We ran AM05 on L12 Fe3Ni (space group #221) and found that its density of states within about 0.2 eV of the Fermi level is 1.426 states/eV per atom, its mean Fermi velocity is 2.495 10⁵ m/s, its spin polarisation near the Fermi level is -9.43 % and its largest spin moment on one atom is 2.177 μB.
We ran GGA-PBE on a (010)-oriented TiNiAl4 surface (space group #38) (film 7.8 angstroms in thickness) and found that its density of states within about 0.2 eV of the Fermi level is 0.593 states/eV per atom.
We ran PBE+rVV10L on a sheet of HfSTe (space group P3m1) (4 layers) and found that its density of states within about 0.2 eV of the Fermi level is 0.227 states/eV per atom.
When a free-standing 2D crystal of ScNbS4 (space group #10) (1L) is calculated with GGA-PBE, the density of states within about 0.2 eV of the Fermi level is 0.101 states/eV per atom.